Calculated properties

## HfSi<sub>2</sub>CGe<sub>2</sub> [P3m1]
PET-MAD-S 1.6 (machine-learned potential) results
bulk modulus: 103 GPa

## HfC [Fm-3m], in the TaC lattice
GGA-PBE results
bulk modulus: 366 GPa
experimental value: unstrained HfC (Fm-3m): bulk modulus = 241 GPa (298 K)

## KHfAsCl<sub>2</sub> [P-6m2]
PET-OMat-S (machine-learned potential) results
bulk modulus: 37 GPa

## Al<sub>5</sub>N<sub>2</sub>P<sub>3</sub> [Imm2]
MACE-MPA-0 (machine-learned potential) results
bulk modulus: 106 GPa

## bcc Na
SevenNet-0 (machine-learned potential) results
bulk modulus: 7 GPa
experimental value: bulk modulus = 6.4 GPa (bcc)

## diamond-cubic Ge [Fd-3m], at a pressure of 1.5 GPa
PBE+rVV10L results
bulk modulus: 69 GPa
experimental value: Ge (4-coordinated, Fd-3m) at ambient pressure: bulk modulus = 75 GPa

## TaSiC<sub>2</sub> [P-4m2]
GGA-PBE results
bulk modulus: 194 GPa

## Cs2AgSbI6 [P4/mmm]
PET-OMAD-S (machine-learned potential) results
bulk modulus: 19 GPa